Computed values

crystal, system, theory, remark, "O 1s core-level binding energy (CLBE, from the surface's pre-adsorption vacuum level, aligned to one measured peak) [eV]", binding energy offset of the oxygen 1s photoemission peak from the substrate's own peak [eV]
dried a-SiO2 slab with a free OH coverage of 1.4 nm⁻² and strained Si exposed at the surface, "surface O atom (bonded to H and Si, and to Al of the adsorbate; 0.4 Å below the adsorbate-free surface's top heavy atom) beside intact adsorbed AlMe2(OiPr), surface coverage 0.69 nm⁻²", HSE06 ΔSCF on r²SCAN+rVV10 geometries, "its lab check passed, but had no case like this; one small patch, and a learned potential made the glass; the surface is metastable, as it has a lower form; at best metastable, as a reacted form is lower", 540.32, 2.16